DFT results

1. SiClCH3(ads) on the mixed Ni–Si termination of NiSi(010) (unit cell edges b < a < c): rev-vdW-DF2 shortest silicon-silicon bond from adsorbate to surface 2.34 angstrom, d(Cl_ads–Ni_surf), shortest 2.48 angstrom, d(C–H) in the adsorbate 1.10 angstrom, d(C–Si) in the adsorbate 1.87 angstrom, d(Si–Cl) in the adsorbate 2.17 angstrom
2. polar orthorhombic (Pca21) ZrO2 with Si on 3.12% of the cation sites and Ti on 3.12% of the cation sites, stress-free, one quasi-random Zr30SiTiO64 cell, single domain, axis 1 the long one and 3 along the polarization as counted from fluorite: DFT (PBEsol) (remark: not checked against measurements; the polar phase is strongly distorted; functionals disagree widely) piezoelectric charge constant d33 -3.7 pm/V, piezoelectric strain coefficient d33,f of a laterally clamped film, along c -5.62 pm/V